tetragonal W2MoPt [P4/mmm]; LDA; volume per atom: 15 A^3/atom
rhombohedral Ba3La4Se9 [R3]; SevenNet-l3i5 (machine-learned potential); isotropic shear modulus μ (Hill approximation): 10.71 GPa; Hill-averaged Young's modulus: 29.45 GPa; C11: 50.26 GPa; C12: 37.54 GPa; C13: 27.68 GPa; C33: 66.62 GPa
L12 Ni3Sn [Pm-3m]; HSE; density of states within about 0.4 eV of the Fermi energy: 0.508 states/eV per atom
rhombohedral NiAg [R-3m]; HSE; density of states within about 0.2 eV of the Fermi energy: 0.470 states/eV per atom; near-EF spin polarization: -51.49 %; largest on-site spin moment: 0.977 μ_B
orthorhombic TaWAl [Fmm2]; LDA; density of states within about 0.2 eV of the Fermi energy: 0.456 states/eV per atom
trigonal LiFeO6Cl [P312]; TM; largest on-site spin moment: 1.599 μ_B
15R-SiC [R3m], at 20 GPa; r²SCAN; static dielectric constant ε0: 10; vs lab value: SiC (15R, R3m) at ambient pressure: static permittivity = 9.66 (in the basal plane, 300 K)
hexagonal RbIn2TlSe4 [P-6m2]; PET-MAD-S 1.6 (machine-learned potential); volume per atom: 28 A^3/atom
trigonal ordered Hf0.5Ti0.5S2 [P-3m1], +3.6% isotropic strain within the (0001) plane; LDA+U; theoretical bandgap energy: 0.5 eV
trigonal W3VC2Si2 [P3m1]; PBEsol+SOC; density of states within about 0.2 eV of the Fermi energy: 0.570 states/eV per atom
trigonal SrSbAs [P3m1], same cell size and shape as BaSbAs; GGA-PBEsol; density of states within about 0.2 eV of the Fermi energy: 0.251 states/eV per atom; direction-averaged Drude plasma frequency: 2.833 eV; intraband plasma energy for polarisation parallel to the basal plane: 3.340 eV; ħω_p,c: 1.329 eV; ρ × λ (directional average): 45.25 10⁻¹⁶ Ω m²; ρ0λ within the basal plane: 35.05 10⁻¹⁶ Ω m²
tetragonal Fe7NiN2 [I4/mmm]; rev-vdW-DF2; net magnetic moment μ: 1.8 μ_B/atom
monoclinic HfTa4 [C2/m]; GGA-PBEsol; compression modulus: 179 GPa
InB4NAs4 [R3m]; PET-MAD-S 1.6 (machine-learned potential) (remark: without LO-TO splitting); highest optical phonon frequency at Γ: 918 1/cm
tetragonal SrCu2O2 [I4_1/amd], +1% uniaxial strain parallel to [001]; r²SCAN; average transverse strain: -0.484 %
rhombohedral ordered Sc0.5In0.25Al0.25N [R-3m], -1.5% isotropic strain within the (0001) plane; PET-OMAD-S (machine-learned potential); volume per atom: 11 A^3/atom
tetragonal Pt2CuGa [P4/mmm]; r²SCAN; a: 3.965 Å; c-axis lattice parameter: 3.551 Å; volumetric mass density: 15.57 g/cm³; avg. NN distance rNN: 2.661 Å
monoclinic AuAlS2 [C2]; GGA-PBEsol (remark: without LO-TO splitting); highest optical phonon frequency at Γ: 454 1/cm
LiZn2GaPb [I-4m2]; PET-MAD-S 1.6 (machine-learned potential); lowest q = 0 optical phonon frequency ν_opt (minus sign if imaginary): 23.66 1/cm
MgGeP2 [I-42d]; r²SCAN; isotropic shear modulus μ (Hill approximation): 35.73 GPa; Hill-averaged Young's modulus: 92.04 GPa; C11: 113.8 GPa; C12: 51.47 GPa; C13: 59.01 GPa; C33: 88.02 GPa
rhombohedral In5Ga2P5As2 [R3m], -1.5% isotropic strain within the (0001) plane; GGA-PBEsol (remark: doubtful: the gap is so narrow that the bands may be crossed or inverted); theoretical bandgap energy: 0.1 eV
Sr2GeSe3 [P-3m1]; GGA-PBEsol; electron effective mass m*: 0.24 m₀
CuIn [C2/m]; HSE; density of states within about 0.2 eV of the Fermi energy: 0.217 states/eV per atom; average electron speed at the Fermi level: 11.92 10⁵ m/s
orthorhombic Nb4Cu [Fmmm]; r²SCAN; volume per atom: 17 A^3/atom
hexagonal RbBaAs [P6_3/mmc]; evGW@r2SCAN; theoretical direct band gap: 1.714 eV
rhombohedral Sc6AlN7 [R-3]; r2SCAN+rVV10 (remark: doubtful: it includes the strain energy of another functional's geometry); ΔEf: -2.1 eV atom⁻¹
hexagonal BaZnOSe [P6_3mc]; r2SCAN+D3(BJ) (remark: without LO-TO splitting); highest optical phonon frequency at Γ: 599 1/cm
monoclinic ordered In0.75Ga0.25Te0.25Se0.25S0.5 [Cm]; PET-OMat-S+D3(BJ) (machine-learned potential); isotropic shear modulus μ (Hill approximation): 14.07 GPa; Hill-averaged Young's modulus: 36.08 GPa; highest Gamma-point phonon wavenumber of the calculated cell: 295.1 1/cm; enthalpy of mixing ΔH_mix from the Cm end members Ga4TeSeS2 and In4TeSeS2: -1.809 meV/atom; Hill-averaged Poisson ratio: 0.282
rhombohedral SrCu4As2 [R-3m]; rev-vdW-DF2; density of states within about 0.2 eV of the Fermi energy: 0.216 states/eV per atom
InGaAl2N4 [R3m], -2.4% biaxial strain in the (0001) plane; SCAN+rVV10; volume per atom: 11 A^3/atom
CaS2 [Immm]; HSE; volume per atom: 24 A^3/atom
TeAsBr [P3m1]; r2SCAN+D3(BJ); lowest q = 0 optical phonon frequency ν_opt (minus sign if imaginary): 73.55 1/cm; lattice thermal conductivity (κxx + κyy + κzz)/3 at room temperature: 3.064 W m⁻¹ K⁻¹; basal-plane (⊥ c) lattice thermal conductivity at room temperature: 4.118 W m⁻¹ K⁻¹; lattice thermal conductivity in the c direction at room temperature: 0.955 W m⁻¹ K⁻¹; average lattice thermal conductivity of the isotopically pure crystal at room temperature: 3.085 W m⁻¹ K⁻¹